First-principles data

Formula & Space group & Functional & Result \\
\hline
SrEuMnSe3 & Cmcm & r2SCAN+rVV10 & minimum Mn–Se interatomic distance 2.49 Å; minimum Eu–Se interatomic distance 3.01 Å; minimum Sr–Se interatomic distance 3.17 Å \\
Cu1 S3 Sr1 Tb1 & Cmcm & r²SCAN & minimum Cu–S interatomic distance 2.32 Å; minimum Tb–S interatomic distance 2.75 Å; minimum Sr–S interatomic distance 2.99 Å \\
F4 Mg1 Mn1 & Cm & r2SCAN+U & minimum Mg–F interatomic distance 1.98 Å; minimum Mn–F interatomic distance 2.05 Å \\
C₁₂H₁₈MnO₁₄S₂ & P-1 & r2SCAN+U+rVV10 & minimum H–O interatomic distance 0.97 Å; minimum H–C interatomic distance 1.08 Å; minimum C–O interatomic distance 1.24 Å; smallest carbon–carbon separation d_min 1.37 Å; minimum C–S interatomic distance 1.70 Å; minimum Mn–O interatomic distance 2.10 Å \\
ordered Fe₃Ga₀.₂Al₀.₈ & P4/mmm & r²SCAN & minimum Fe–Al interatomic distance 2.57 Å; smallest iron–iron separation d_min 2.57 Å; minimum Fe–Ga interatomic distance 2.57 Å \\
Ag1 Ca1 Ge2 Mg1 & I-4m2 & r²SCAN & smallest germanium–germanium separation d_min 2.43 Å; minimum Ag–Ge interatomic distance 2.69 Å; minimum Mg–Ge interatomic distance 2.69 Å; minimum Ca–Ge interatomic distance 3.27 Å \\
KCu4F8 & C2/m & r2SCAN+U & minimum Cu–F interatomic distance 1.96 Å; minimum K–F interatomic distance 2.72 Å \\
Nb2 Sn1 Ta1 & P4₂/mmc & r²SCAN & smallest niobium–niobium separation d_min 2.54 Å; smallest tantalum–tantalum separation d_min 2.69 Å; minimum Ta–Sn interatomic distance 2.95 Å \\
Ag2 Au6 Cu1 & C2/m & r²SCAN & minimum Cu–Au interatomic distance 2.80 Å; smallest silver–silver separation d_min 2.87 Å \\
Pr(HCO₂)₃ & R3m & r²SCAN & minimum H–C interatomic distance 1.10 Å; minimum C–O interatomic distance 1.25 Å; minimum Pr–O interatomic distance 2.48 Å \\
Sc2Rh3Pd3 & Pmmm & r²SCAN & minimum Sc–Rh interatomic distance 2.75 Å; minimum Rh–Pd interatomic distance 2.76 Å; smallest palladium–palladium separation d_min 2.78 Å \\
Sr3ReH7 & P63/mmc & r²SCAN & minimum Re–H interatomic distance 1.80 Å; minimum Sr–H interatomic distance 2.43 Å \\
Al1 Ga1 Mg1 O4 & P4₁22 & r²SCAN & minimum Al–O interatomic distance 1.79 Å; minimum Ga–O interatomic distance 1.96 Å; minimum Mg–O interatomic distance 2.04 Å \\
BaSrCuO3 & Imm2 & r²SCAN & minimum Cu–O interatomic distance 1.91 Å; minimum Sr–O interatomic distance 2.56 Å; minimum Ba–O interatomic distance 2.62 Å \\
Ba3 Rh4 Sn4 & I-43m & r²SCAN & minimum Rh–Sn interatomic distance 2.66 Å; minimum Ba–Sn interatomic distance 3.39 Å \\
NiAs2O6 & P-31m & r2SCAN+U & minimum As–O interatomic distance 1.83 Å; minimum Ni–O interatomic distance 2.11 Å \\
ordered Hf₀.₅Ti₀.₅P & P6₃mc & r²SCAN & minimum Ti–P interatomic distance 2.45 Å; minimum Hf–P interatomic distance 2.55 Å \\
Cs2 Hg2 P2 Se6 & C2/m & r2SCAN+rVV10 & minimum P–Se interatomic distance 2.16 Å; minimum Hg–Se interatomic distance 2.67 Å; minimum Cs–Se interatomic distance 3.64 Å \\
Ba2 Ni1 O6 Ru1 & Fm-3m & r2SCAN+U & minimum Ru–O interatomic distance 1.93 Å; minimum Ni–O interatomic distance 2.08 Å; minimum Ba–O interatomic distance 2.84 Å \\
K4AgU3S8 & R-3m & r2SCAN+rVV10 & minimum U–S interatomic distance 2.74 Å; minimum Ag–S interatomic distance 2.85 Å; minimum K–S interatomic distance 3.11 Å \\
Cu1 La8 Sn2 & C2/m & r²SCAN & minimum La–Cu interatomic distance 3.07 Å; minimum La–Sn interatomic distance 3.32 Å \\
ordered Rb₀.₅Li₀.₅MnBr₃ & C2/c & r2SCAN+U+rVV10 & minimum Li–Br interatomic distance 2.48 Å; minimum Mn–Br interatomic distance 2.48 Å; minimum Rb–Br interatomic distance 3.31 Å \\
Ba1 In1 O6 Sb1 Sr1 & F-43m & r²SCAN & minimum Sb–O interatomic distance 1.98 Å; minimum In–O interatomic distance 2.13 Å; minimum Ba–O interatomic distance 2.91 Å; minimum Sr–O interatomic distance 2.91 Å \\
Ru1 Y8 & P-62m & r²SCAN & minimum Y–Ru interatomic distance 2.86 Å; smallest yttrium–yttrium separation d_min 3.41 Å \\
Ga4 Nb3 Ti1 & Pmn2₁ & r²SCAN & smallest gallium–gallium separation d_min 2.69 Å; minimum Nb–Ga interatomic distance 2.72 Å; minimum Ti–Ga interatomic distance 2.72 Å \\
half-Heusler MgAuSn & - & r²SCAN & minimum Au–Sn interatomic distance 2.79 Å; minimum Mg–Au interatomic distance 2.79 Å \\
B2 Co5 Mg2 W1 & P4/mbm & r²SCAN & minimum Co–B interatomic distance 2.02 Å; minimum W–Co interatomic distance 2.51 Å; minimum Mg–B interatomic distance 2.59 Å \\
As2 Ca1 Mn1 Ni1 & I-4m2 & r²SCAN & minimum Mn–As interatomic distance 2.42 Å; minimum Ni–As interatomic distance 2.42 Å; minimum Ca–As interatomic distance 3.18 Å \\
Cr1 Ga1 O6 Sb1 & P4₂nm & r2SCAN+U & minimum Cr–O interatomic distance 1.90 Å; minimum Ga–O interatomic distance 1.96 Å; minimum Sb–O interatomic distance 1.97 Å \\
Rb2MgPu3O12 & P-1 & r2SCAN+U & minimum Pu–O interatomic distance 1.83 Å; minimum Mg–O interatomic distance 2.04 Å; minimum Rb–O interatomic distance 3.20 Å \\
Pd5 Pt1 Sn4 & Immm & r²SCAN & minimum Pd–Sn interatomic distance 2.59 Å; minimum Pt–Sn interatomic distance 2.63 Å \\
In6 Pt1 Rh5 & Cmmm & r²SCAN & minimum Rh–In interatomic distance 2.76 Å; minimum Pt–In interatomic distance 2.82 Å \\